First-principles data

1. GaAt3 [#12]: r2SCAN+D3(BJ) average bond length from Ga to its 6 closest atoms 2.892 Å
2. Nb2Ni4Al3Ge3 [#139]: r²SCAN softest optical mode frequency at q = 0 (negative if unstable) 85.44 cm^-1
3. HfAl5 [#65], +2% uniaxial strain along [001], other dimensions held: GGA-PBEsol density of electronic states g(E) within roughly 0.2 eV on either side of the Fermi level 0.542 states/eV per atom, strain energy per atom 2.842 meV/atom, longitudinal stress in uniaxial tension (+) or compression (−) 2.687 GPa
4. K2AuCuSe2 [#12]: GGA-PBEsol (remark: without LO-TO splitting) top zone-centre optical mode 317 cm^-1
5. InBSb2 [#115], +1.6% uniaxial strain along [001], other dimensions held: HISS+SOC density of electronic states g(E) within roughly 0.2 eV on either side of the Fermi level 0.027 states/eV per atom
6. Cs2MoCl4Br2 [I4/mmm]: r2SCAN+SOC maximum local spin moment 1.691 Bohr magnetons, maximum absolute m_orb over all atomic sites 0.017 Bohr magnetons
7. ordered Ta0.5Nb2.5Si2 [#83]: r2SCAN+D3(BJ) density of electronic states g(E) within roughly 0.4 eV on either side of the Fermi level 0.516 states/eV per atom, ΔH_mix relative to Nb3Si2 (P4/mbm) and Ta3Si2 (P4/mbm) -11.72 meV/atom
8. YHOSe [#11]: MACE-MPA-0+D3(BJ) (machine-learned potential) softest optical mode frequency at q = 0 (negative if unstable) 80.70 cm^-1
9. RbAgSe [#194]: PET-MAD-S 1.6 (machine-learned potential) atomic volume 29.8 Å^3/atom
10. RbKAuP [#11]: PBEsol+D3(BJ) ΔH_f -0.49 eV atom⁻¹
11. rhombohedral BiAlO3 [#161], +2.25% shear strain between [1-100] and [11-20]: PET-MAD-S 1.6 (machine-learned potential) strain energy per atom 1.731 meV/atom, τ_shear 2.255 GPa
12. CuF3 [R-3c], -2.4% biaxial strain in the (10-10) plane: PET-OMAD-S+D3(BJ) (machine-learned potential) atomic volume 11.1 Å^3/atom
13. ScSbO4 [#14]: GGA-PBEsol softest optical mode frequency at q = 0 (negative if unstable) 112.9 cm^-1, direction-averaged optical dielectric constant 4.646, directionally averaged long-wavelength refractive index 2.155
14. Nb2MoCo [#123], +3.6% uniaxial strain along [001]: SevenNet-l3i5 (machine-learned potential) (remark: without LO-TO splitting) top zone-centre optical mode 209 cm^-1
15. Co2AlNi2 [#12]: GGA-PBEsol density ρ 8.032 g/cm^3, nearest-neighbor distance averaged over all atoms 2.431 Å, lattice parameter a 7.752 Å, unit-cell parameter b 3.524 Å, unit-cell edge length c 5.477 Å, interaxial angle β in the conventional cell 133.6 deg
16. Rb2VF4 [#139], +0.5% biaxial strain in the (001) plane: HSE net spin moment 0.00 μB per atom
17. MgSc2SiO6 [#148]: r²SCAN (remark: doubtful) hole conductivity effective mass (directional harmonic mean) 2.357 m_0
18. Sc4RhPd3 [#123]: MACE-MPA-0 (machine-learned potential) (remark: without LO-TO splitting) top zone-centre optical mode 229 cm^-1
19. Bi3AsTe6 [#160]: r2SCAN+D3(BJ) ΔH_f -0.18 eV atom⁻¹
20. Ge2As2Te5 [P-3m1], -2.25% uniaxial strain along [11-20]: r2SCAN+rVV10 average strain perpendicular to the loading direction 0.686 %
21. Mg2PbSiSb4 [#82], +0.8% biaxial strain in the (001) plane: LDA (remark: doubtful: the gap is so narrow that the bands may be crossed or inverted) theoretical minimum direct band gap 0.142 eV
22. Al5P2As2Bi [#160]: HSE (remark: doubtful) theoretical bandgap energy 0.29 eV
23. Zn2HfO4 [C2/m], +0.5% biaxial strain in the (010) plane: r2SCAN+D3(BJ)-ATM atomic volume 12.7 Å^3/atom
24. Si2CGe [#25], -1.5% uniaxial strain along [010]: r²SCAN (remark: doubtful) strain energy per atom 2.250 meV/atom